Computed values

With GGA-PBEsol, we obtain for the (0001) Na<sub>3</sub>Sc<sub>8</sub>Zr<sub>3</sub>S<sub>16</sub> surface (R3m, no. 160) a surface energy per unit area of 0.47 J/m². With GGA-PBEsol, we obtain for ScHfN<sub>2</sub> (R-3m, no. 166) a formation energy per atom of -2.06 eV/atom. With HSE06 with spin-orbit coupling, we obtain for Cd<sub>2</sub>Si<sub>2</sub>SbAs<sub>3</sub> (C2, no. 5) a HSE06 lowest direct band gap minus fundamental band gap, both including spin–orbit coupling of 0.00 eV. With r²SCAN, we obtain for the (116) surface of Mn5Ga2Al (I4/mmm) a workfunction of 4.31 eV. With r²SCAN, we obtain for the (102) surface of Cu4NiGa3Te8 (P-4) (slab: large) a H adsorption energy (r2SCAN) of 0.14 eV, an energy of adsorption of CO (r²SCAN meta-GGA) of -1.07 eV and a ΔE(H*) − ΔE(CO*) computed with r2SCAN of 1.20 eV. Calculations on Gd2Zr2O7 (Cc) with HSE06 yield a computed energy gap of 5.63 eV. With r²SCAN+U, we obtain for HgMnAs<sub>4</sub>O<sub>12</sub> (P-31m, no. 162) a shear modulus of 54 GPa and a modulus of elasticity in tension of 144 GPa. Calculations on Rh<sub>6</sub>InAl<sub>4</sub>Sn (Amm2, no. 38) with r²SCAN yield a formation energy per atom of -0.90 eV/atom. Calculations on GaCr<sub>2</sub>RhO<sub>6</sub> (C2/c, no. 15) with HSE06 yield a mean atomic volume of 9.8 Å³/atom. Calculations on the (10-14) surface of RbYO2 (R-3m) with r²SCAN yield a surface energy per unit area of 0.59 J/m². With r²SCAN, we obtain for the (01-1) surface of Cd21NiSe22 (P-1) (no spin) (remark: perhaps lowered by a distortion) a surface energy per unit area of 0.38 J/m². With the study of doping limits (r²SCAN, against HSE06's band edges), we obtain for OsSeS (P2<sub>1</sub>3, no. 198) a p-type pinning energy relative to the VBM of -0.31 eV and an n-type pinning energy below the CBM of -1.51 eV. With r²SCAN, we obtain for Sc<sub>3</sub>ZrAs<sub>4</sub> (Pm-3m, no. 221) a formation energy per atom of -1.53 eV/atom. With PET-MAD, on structures that it relaxed and DFT didn't, we obtain for the (2-1-11) SrCa<sub>2</sub>Al<sub>6</sub>C<sub>6</sub> surface (P-31m, no. 162) (remark: on (2−1−11), O next to Ca and Sr, H to C) a machine-learned force field (MLFF) energy of side-by-side H<sub>2</sub>O dissociation products at MLFF-optimized geometries of -1.50 eV. Calculations on Na<sub>2</sub>Zn<sub>11</sub>S<sub>12</sub> (P-3m1, no. 164) with r²SCAN+rVV10 yield a net spin moment of 0.00 μB/atom. Calculations on Hg<sub>4</sub>P<sub>2</sub>Se<sub>3</sub> (P222<sub>1</sub>, no. 17) with the study of doping limits (r²SCAN, against HSE06's band edges) yield a p-type pinning energy relative to the VBM of 0.39 eV.